When rhombohedral CrFrS$_{2}$ (space group R$\bar{3}$m) is calculated with DFT (r2SCAN), the CBM effective mass is 0.49 m_e.
When rhombohedral Cu$_{6}$Ir (space group R$\bar{3}$m) ([0001] axis strained uniaxially by -0.5%) is calculated with PET-MAD-S 1.6 (machine-learned potential), the V/N is 12.0 Å3/atom.
When MgCdHg4S6 (space group Cm) (-0.8% uniaxial strain along [100]) is calculated with DFT (r2SCAN), the V/N is 25.3 Å3/atom.
We ran MACE-MPA-0 (machine-learned potential) on a freestanding sheet of As$_{2}$Se$_{3}$ (arsenic triselenide) (strained +2.4% along both in-plane axes) and found that its energy relative to the unstrained structure is 5.233 meV atom⁻¹ and its average in-plane stress σ$_{2D}$ (+ tensile, − compressive) is 0.858 N/m.
We ran MACE-MPA-0 (machine-learned potential) on tetragonal Bi$_{2}$CaS$_{4}$ (space group I422) and found that its lowest q = 0 optical phonon frequency ν$_{opt}$ (minus sign if imaginary) is -42.33 cm⁻¹.
When orthorhombic MoAs (molybdenum monoarsenide) (space group Cmcm) is calculated with DFT (r2SCAN), the density ρ is 8.958 g/cm³, the mean distance to the closest neighbouring atom is 2.568 angstrom, the a-axis lattice constant is 3.279 angstrom, the b-axis lattice constant is 9.006 angstrom, the lattice parameter c is 12.87 angstrom and the average first-shell bond length around the Mo site is 2.607 angstrom.
When trigonal Al$_{6}$AsNP$_{4}$ (space group P3m1) (8 GPa) is calculated with hybrid DFT (HSE06), the calculated E$_{g}$ is 1.08 eV.
We ran hybrid DFT (HSE06) on rhombohedral AlGd$_{2}$Rh$_{3}$ (space group R$\bar{3}$m) (7.5 GPa) and found that its net spin moment is 2.37 μB per atom.